First-principles data

- monoclinic HfO2 (P21/c), Ca on Hf's site next to W on Hf's site, charge -2, spin 1, about C1 symmetry, nucleus: W with 7 O at 1.97 to 2.21 Å, part of the defect and with the most spin: PBEsol on HSE06 geometries net spin on the atom (in its Voronoi cell) 1.343 electrons
- 4H-silicon carbide (P6_3mc), F–S complex (F_{i}–S_{C}), 4H polytype, charge 0, spin 1/2, on the hexagonal site of C, about Cs symmetry, nucleus: Si with 4 C at 1.88 to 1.89 Å, 2.73 Å from the atom with the most spin: PBEsol on HSE06 geometries (remark: probably depends on the cell's size; a mean over unlike nuclei or directions) net spin on the atom (in its Voronoi cell) 0.042 electrons
- hexagonal lanthanum oxide, Y–Y complex (Y_{La}–Y_{La}), charge +1, spin 1/2, about Cs symmetry, nucleus: La with 7 O at 2.37 to 2.71 Å, 4.34 Å from the atom with the most spin: DD-PBE0 on HSE06 geometries net spin on the atom (in its Voronoi cell) 0.002 electrons
- diamond cubic silicon (Fd-3m), Sb–Au complex (Sb_{Si}–Au_{Si}), charge +1, spin 1/2, about Cs symmetry, nucleus: Au with 3 Si at 2.41 to 2.42 Å and 1 Sb at 2.61 Å, part of the defect, 2.42 Å from the atom with the most spin: DD-PBE0 on HSE06 geometries (remark: the ground state is unsure) net spin on the atom (in its Voronoi cell) 0.158 electrons
- zinc-blende GaP (F-43m), Hg on Ga's site, charge 0, spin 1/2, about Cs symmetry, nucleus: Hg with 4 P at 2.47 to 2.54 Å, part of the defect, 2.54 Å from the atom with the most spin: DD-PBE0 on HSE06 geometries (remark: probably depends on the cell's size; sensitive to the k-mesh) net spin on the atom (in its Voronoi cell) 0.045 electrons
- monoclinic zirconia (P2_1/c), O–Ta complex (O_{i}–Ta_{Zr}), charge 0, spin 1/2, about C1 symmetry, nucleus: Zr with 7 O at 2.06 to 2.30 Å, 3.12 Å from the atom with the most spin: HSE06 hybrid DFT (remark: this charge is never the stable one) net spin on the atom (in its Voronoi cell) -0.009 electrons, net s spin on the atom (in its PAW sphere) -0.001 electrons, net d spin on the atom (in its PAW sphere) -0.006 electrons
- α-alumina (R-3c), Be replacing Al, charge +2, spin 3/2, about C3 symmetry, nucleus: Al with 6 O at 1.85 to 1.97 Å, 1.92 Å from the atom with the most spin, mean of 3 alike: DD-PBE0 on HSE06 geometries net spin on the atom (in its Voronoi cell) -0.006 electrons
- ordered Hf0.5Zr0.5O2 (Pc), La–F complex (La_{Zr}–F_{O}), polar orthorhombic phase, Hf and Zr in alternate (001) planes, charge +1, spin 1/2, on the O site with 2 Hf and 1 Zr at a mean 2.11 Å, about C1 symmetry, nucleus: Hf with 7 O at 2.02 to 2.27 Å, 4.02 Å from the atom with the most spin: r²SCAN on HSE06 geometries (remark: a lower, rearranged state exists) net spin on the atom (in its Voronoi cell) 0.007 electrons